DFT results

KRb3Se2Br12 in P-4m2 | PBEsol+D3(BJ) (remark: doubtful: it includes the strain energy of another functional's geometry) | formation energy referenced to the Fm-3m phases of K2SeBr6 and Rb2SeBr6: 0.078 meV/atom